{"compound": "In3AlGa2Sb6", "space_group": "P31m", "method": "MACE-MPA-0 (machine-learned potential)", "incompressibility [GPa]": 44}
{"compound": "Sc2BiSbO8", "space_group": "Immm", "method": "r²SCAN", "incompressibility [GPa]": 179}
{"compound": "Cr12GaSn2", "space_group": "I4/m", "method": "GGA-PBEsol", "incompressibility [GPa]": 231}
{"compound": "Ca4As7P", "space_group": "Cm", "method": "r²SCAN", "incompressibility [GPa]": 51}